First-principles data

compound	symmetry	method	calculated excess of the least direct gap over the band gap in mBJ [eV]
La$_{5}$NO$_{2}$S$_{4}$	C2/m	mBJ	0.22